DFT results

r2SCAN+rVV10 predicts that amorphous 72.6SiO$_2$-27.4Al$_2$O$_3$ (mol%) (remark: a learned potential made the glass) has a harmonic c$_V$ at 100 K of 0.259 kJ/(kg K), a harmonic c$_V$ at 150 K of 0.417 kJ/(kg K), a harmonic c$_V$ at 200 K of 0.552 kJ/(kg K), a harmonic c$_V$ at 250 K of 0.665 kJ/(kg K), a harmonic c$_V$ at room temperature of 0.758 kJ/(kg K) and a harmonic c$_V$ at 400 K of 0.896 kJ/(kg K).
r2SCAN+rVV10 predicts that amorphous 67HfO$_2$-33SrO (mol%) (remark: a learned potential made the glass) has a harmonic c$_V$ at 100 K of 0.139 kJ/(kg K), a harmonic c$_V$ at 150 K of 0.199 kJ/(kg K), a harmonic c$_V$ at 200 K of 0.244 kJ/(kg K), a harmonic c$_V$ at 250 K of 0.276 kJ/(kg K), a harmonic c$_V$ at room temperature of 0.300 kJ/(kg K) and a harmonic c$_V$ at 400 K of 0.329 kJ/(kg K).
r2SCAN+rVV10 predicts that amorphous Si$_{81}$H$_{19}$ (ρ = 2.246 g/cm³) (remark: a learned potential made the glass) has a harmonic c$_V$ at 500 K of 0.922 kJ/(kg K) and a harmonic c$_V$ at 600 K of 0.957 kJ/(kg K).
r2SCAN+rVV10 gives amorphous Ge$_7$Se$_{68}$S$_{25}$ (remark: a learned potential made the glass) a harmonic c$_V$ at 100 K of 0.246 kJ/(kg K), a harmonic c$_V$ at 150 K of 0.296 kJ/(kg K), a harmonic c$_V$ at 200 K of 0.323 kJ/(kg K), a harmonic c$_V$ at 250 K of 0.338 kJ/(kg K), a harmonic c$_V$ at room temperature of 0.348 kJ/(kg K) and a harmonic c$_V$ at 400 K of 0.358 kJ/(kg K).